With rev-vdW-DF2//r2SCAN+rVV10, we obtain for MoOCl4/Si(100)-(2×1)-H (one H bonded to each dimer atom) (coverage 0.85 × 10¹⁴ cm⁻², molecular state) (remark: not checked against measurements; partly dissociated, with a bond stretched by over 18%; at best metastable, as a reacted form is lower in r2SCAN+rVV10; a bond of the surface opens) an adsorption energy, defined as E(adsorbate/surface) − E(surface) − E(free adsorbate) of -0.76 eV.
With transition-state theory on r2SCAN-D4//PBE0-D3(BJ), we obtain for the gas-phase reaction RuHF4 → RuF3 + HF (remark: not checked against measurements; a lower saddle may have been missed) a base-10 logarithm of the high-pressure limiting rate constant (in s⁻¹) at 200 °C of 5.4, a base-10 logarithm of the high-pressure limiting rate constant (in s⁻¹) at 300 °C of 6.9 and a base-10 logarithm of the high-pressure limiting rate constant (in s⁻¹) at 400 °C of 8.0.
Calculations on a surface step running in the [011] direction on the (100) facet with aluminum termination of RuAl (space group Pm-3m, #221) (unreconstructed, one layer high, from the vicinal (2 -1 1) surface with terraces 4.2 Å wide, third lowest-energy edge termination in PBEsol at midway chemical potentials, whose least coordinated atom is Ru with 8 neighbours, with 1 fewer Al atom per period than the crystal and its terraces would have) with RPBE on rescaled PBEsol geometries (remark: the same calculation in r2SCAN+rVV10 missed its lab check) yield a ledge energy per edge period with μ at the mean of its pure-element bounds of 1986 meV, a step energy per unit length at chemical potentials midway between the pure-element limits of 464.9 meV/Å, a ruthenium-rich step-edge formation energy per repeat (μ_Ru at its pure-element value) of 1356 meV and an aluminum-rich step-edge formation energy per repeat (μ_Al at its pure-element value) of 2615 meV.
Calculations on a Si atom (in C3H9O3Si; bonded to 3 O, and to O of the surface) of the adsorbed product of the step O-H* + SiPh(OMe)3 → O-Si(OMe)3* + C6H6 on α-cristobalite SiO2 (101) with silanol number αOH = 4.9 nm⁻² (single silanols) (adsorbate coverage of 0.61 per nm²) with PBEsol ΔSCF on r2SCAN+rVV10 geometries (remark: not checked against measurements; the product may have lower forms) yield a core-level Si 2p3/2 binding-energy shift (relative to Si bonded to 3 O and C in gaseous SiPh(OMe)3) of 1.27 eV.